Within DFT (PBEsol), Al2ScInN4 (R-3m) is found to have a mh* (harmonic average over directions) of 0.689 m_e, a GH of 147.9 GPa, a VRH Young's modulus of 363.6 GPa, a second-order elastic constant C11 of 442.5 GPa and a second-order elastic constant C12 of 130.2 GPa.
GaBP2 (P-4m2) was studied in LAK, where its mh* (harmonic average over directions) equals 0.264 m_e.
Within vdW-DF-cx, ordered Ge0.5Si0.5C (P-4m2, no. 115) (+1% [001] uniaxial strain, lateral dimensions fixed) is found to have a mh* (harmonic average over directions) of 0.403 m_e, a ΔE vs. the undeformed cell of 1.182 meV per atom and a longitudinal stress in uniaxial tension (+) or compression (−) of 3.389 GPa.
Within LAK, hexagonal La2O2S (P-3m1) (+1.6% biaxial strain in the (0001) plane) is found to have a mh* (harmonic average over directions) of 2.007 m_e, a ΔE vs. the undeformed cell of 5.116 meV per atom and a direction-averaged in-plane stress σip (positive for tension) of 2.557 GPa.
w-boron nitride (P6_3mc, no. 186) was studied in DFT (PBE), where its mh* (harmonic average over directions) equals 0.694 m_e.
Within DFT (LDA), ScGaAlN3 (I4mm, no. 107) is found to have a mh* (harmonic average over directions) of 0.314 m_e.
In2AlSb3 (Imm2, no. 44) was studied in DFT (PBEsol) (remark: doubtful: the gap is so narrow that the bands may be inverted), where its mh* (harmonic average over directions) equals 0.044 m_e.
CaZn2P2 (P-3m1, no. 164) was studied in DFT (PBE), where its mh* (harmonic average over directions) equals 0.222 m_e.
Within DFT (PBEsol), HgZn2Te3 (I-4m2) is found to have a mh* (harmonic average over directions) of 0.086 m_e, a GH of 19.91 GPa, a VRH Young's modulus of 52.39 GPa, a second-order elastic constant C11 of 78.25 GPa and a second-order elastic constant C12 of 24.42 GPa.
Within AM05, rock-salt calcium selenide (Fm-3m, no. 225) (biaxially strained by -3% in the (001) plane, cell otherwise fixed) is found to have a mh* (harmonic average over directions) of 0.365 m_e.
Within DFT (PBEsol), CdPbS2 (P-4m2, no. 115) (keeping the CdHgS2 lattice) is found to have a mh* (harmonic average over directions) of 0.625 m_e.
lithium carbodiimide (Li2CN2) (I4/mmm, no. 139) (uniaxially strained by -1% along [001]) was studied in DFT (r2SCAN), where its mh* (harmonic average over directions) equals 1.122 m_e, its ΔE vs. the undeformed cell equals 0.329 meV per atom and its longitudinal stress in uniaxial tension (+) or compression (−) equals -1.047 GPa.
Within DFT (PBEsol), Sr2ZnN2 (I4/mmm, no. 139) ((001) plane strained biaxially by +2.25%) (remark: doubtful) is found to have a mh* (harmonic average over directions) of 0.777 m_e.
Within DFT (PBE), ordered Mg0.5Zn0.5O (P-6m2, no. 187) is found to have a mh* (harmonic average over directions) of 1.025 m_e.
InGaN2 (R-3m) was studied in DFT (PBEsol) (remark: doubtful), where its mh* (harmonic average over directions) equals 0.600 m_e.
ordered In0.25Al0.75P (R3m, no. 160) was studied in DFT (LDA), where its mh* (harmonic average over directions) equals 0.329 m_e.
cubic BAs (F-43m) (at 3 GPa) was studied in PBE+D3(BJ), where its mh* (harmonic average over directions) equals 0.235 m_e.
A-type lanthana (uniaxially strained by -2.4% along [0001]) was studied in LAK (remark: doubtful), where its mh* (harmonic average over directions) equals 1.930 m_e.
Within DFT (r2SCAN), lithium gallium sulfide (LiGaS2) (I-42d, no. 122) is found to have a mh* (harmonic average over directions) of 0.617 m_e.
Within DFT (r2SCAN), lime (CaO) ((001) plane strained biaxially by +3.6%) is found to have a mh* (harmonic average over directions) of 0.899 m_e, a ΔE vs. the undeformed cell of 24.58 meV per atom and a direction-averaged in-plane stress σip (positive for tension) of 7.465 GPa.
Within DFT (PBEsol), Cs2SnBr2Cl4 (I4/mmm) (remark: doubtful) is found to have a mh* (harmonic average over directions) of 1.298 m_e.
Li8Te3O (Pm-3m, no. 221) was studied in DFT (LDA), where its mh* (harmonic average over directions) equals 0.608 m_e.
Within DFT (PBEsol), NaCl-type strontium sulphide is found to have a mh* (harmonic average over directions) of 0.502 m_e, a GH of 34.66 GPa, a VRH Young's modulus of 85.47 GPa, a second-order elastic constant C11 of 123.0 GPa and a second-order elastic constant C12 of 18.56 GPa.
rock-salt strontia (Fm-3m, no. 225) (biaxially strained by +1% in the (111) plane, cell otherwise fixed) was studied in PBEsol+D3, where its mh* (harmonic average over directions) equals 0.800 m_e, its ΔE vs. the undeformed cell equals 2.419 meV per atom and its direction-averaged in-plane stress σip (positive for tension) equals 2.289 GPa.